| Crystal | Space group | Theory | Remark | Energy of mixing from Mo3PtS4Te4 and Mo3PtSe4Te4 in the R3m structure [meV/atom] |
|---|---|---|---|---|
| Mo3PtSe2S2Te4 | Cm | WC | doubtful: it includes the strain energy of another functional's geometry | 4.699 |